{"formula": "zinc-blende AlP", "sg": "F-43m", "case": "-1.6% biaxial strain in the (111) plane", "xc": "GGA-PBEsol", "average electron effective mass [m_e]": 0.32}
{"formula": "Na2TaNbO6", "sg": "#83", "case": "+3% (001) biaxial strain", "xc": "GGA-PBE", "remark": "doubtful", "average electron effective mass [m_e]": 0.42}
{"formula": "HfSiO4", "sg": "P-6m2", "case": "-3% biaxial strain in the (0001) plane", "xc": "AM05", "average electron effective mass [m_e]": 0.68}
{"formula": "MoSSe", "case": "nanosheet", "xc": "GFN1-xTB (tight binding)", "average electron effective mass [m_e]": 0.56}
{"formula": "Hf3SiO8", "sg": "C2/m", "xc": "GGA-PBEsol", "average electron effective mass [m_e]": 0.69}
{"formula": "Hg4Te2SeS", "sg": "Cm", "case": "on the lattice of In4Te2SeS", "xc": "GGA-PBEsol", "remark": "doubtful: the gap is so narrow that the bands may be inverted", "average electron effective mass [m_e]": 0.79}
{"formula": "VReS4", "case": "nanosheet", "xc": "GGA-PBEsol", "average electron effective mass [m_e]": 0.52}
{"formula": "CaCo2O4", "sg": "#227", "xc": "TASK", "average electron effective mass [m_e]": 1.79}
{"formula": "HfWO5", "sg": "Pmm2", "xc": "r²SCAN", "average electron effective mass [m_e]": 1.09}
{"formula": "Hf3Si3N8", "sg": "#6", "xc": "GLLB-SC", "average electron effective mass [m_e]": 0.54}
{"formula": "Na2PtO6", "sg": "R-3", "case": "at 3 GPa", "xc": "GGA-PBEsol", "remark": "doubtful", "average electron effective mass [m_e]": 1.16}
{"formula": "lead(II) titanate", "sg": "#74", "xc": "GGA-PBE", "remark": "doubtful", "average electron effective mass [m_e]": 0.71}
{"formula": "SnGe2O6", "sg": "#5", "case": "+1.2% (001) biaxial strain", "xc": "GGA-PBE", "average electron effective mass [m_e]": 0.42}
{"formula": "Al4P2AsSb", "sg": "#25", "case": "under 6 GPa", "xc": "DFT-LDA", "remark": "doubtful: the gap is so narrow that the bands may be inverted", "average electron effective mass [m_e]": 0.26}
{"formula": "SrSnO2", "sg": "#99", "xc": "DFT-LDA", "average electron effective mass [m_e]": 0.36}
{"formula": "In2Ga2AlN5", "sg": "#21", "xc": "GGA-PBE", "average electron effective mass [m_e]": 0.10}
{"formula": "WMo3Te8", "sg": "#44", "xc": "rev-vdW-DF2", "remark": "doubtful", "average electron effective mass [m_e]": 0.47}
{"formula": "YScGaN3", "sg": "#156", "xc": "GGA-PBEsol", "average electron effective mass [m_e]": 0.36}
{"formula": "Ru4GeSi3", "sg": "#146", "xc": "revTPSS", "remark": "doubtful: the gap is so narrow that the bands may be inverted", "average electron effective mass [m_e]": 1.20}
{"formula": "GeSi3O8", "sg": "#81", "case": "uniaxial [100] strain of +2%", "xc": "GLLB-SC", "average electron effective mass [m_e]": 0.69}
{"formula": "GaAlO3", "sg": "#8", "case": "under 1.5 GPa", "xc": "GGA-PBEsol", "average electron effective mass [m_e]": 0.32}
{"formula": "Zn2SnGeO6", "sg": "#146", "xc": "DFT-LDA", "average electron effective mass [m_e]": 0.17}
{"formula": "InGa3Al4N8", "sg": "#8", "case": "uniaxial [001] strain of +1.5%", "xc": "r²SCAN", "average electron effective mass [m_e]": 0.24}
{"formula": "CsInMoWO8", "sg": "P3m1", "xc": "GGA-PBE", "remark": "doubtful", "average electron effective mass [m_e]": 3.40}